First-principles data

Formula, Case, Theory, Remark, Result
face-centered cubic Ir, "(311) facet, 3.5 Å film", DFT-HSE06, doubtful: it includes the strain energy of another functional's geometry, surface formation energy 3.09 J/m2
Th2NSbO, "(100) film, about 10 Å thick", DFT-PBEsol, -, lattice constant a 4.014 angstrom; lattice constant b 12.72 angstrom; nearest-neighbor distance averaged over all atoms 2.462 angstrom; thickness between the outermost atoms 7.999 angstrom